Simulation summary

- Mn2MoIn intermetallic (Fm-3m): GGA-PBEsol net moment 0.25 μB per atom
- niobium manganese silicide NbMnSi (F-43m): r²SCAN net moment 0.67 μB per atom
- Mn2TaV3Sb2Te4 (P-3m1): r2SCAN+rVV10 net moment 0.49 μB per atom
- FeIn2Ga2O6N (P6_3mc): r2SCAN+U net moment 0.00 μB per atom